Computed values

Calculations on Cs2Hf7O15 (space group C2/m) with r2SCAN yield an elastic shear modulus of 45 GPa and an E of 120 GPa.
With r2SCAN, we obtain for Nd2PdPtO5 (space group P2/m) an elastic shear modulus of 61 GPa and an E of 162 GPa.
Calculations on Cs7Pb7O9(BO3) (space group R3) with r2SCAN yield an elastic shear modulus of 8 GPa and an E of 22 GPa.
With r2SCAN, we obtain for Ta3Os (space group Pm-3n) an elastic shear modulus of 118 GPa and an E of 309 GPa.
With r2SCAN, we obtain for TiCo4BeGa2 (space group P4/mmm) an elastic shear modulus of 111 GPa and an E of 274 GPa.
Calculations on Cs2MgTiSi2 (space group P-4m2) with r2SCAN yield an elastic shear modulus of 15 GPa and an E of 35 GPa.
Calculations on Cu7Ge2 (space group P-62m) with PBEsol yield an elastic shear modulus of 42 GPa and an E of 116 GPa.
With r²SCAN+rVV10, we obtain for Lu2Pt2BiSb (space group I-42d) an elastic shear modulus of 54 GPa and an E of 139 GPa.